DFT results

| compound | theory | remark | harmonic free energy of adsorption at 10 Pa (200 °C) [eV] | harmonic free energy of adsorption at 10 Pa (300 °C) [eV] | harmonic free energy of adsorption at 10 Pa (400 °C) [eV] |
|---|---|---|---|---|---|
| MoF5 adsorbed on the Mo (321) facet | optB88-vdW//rev-vdW-DF2 | the same calculation in rev-vdW-DF2 missed its lab check on binding energies; some starts fell apart, so it may be short-lived | -3.33 | -3.04 | -2.74 |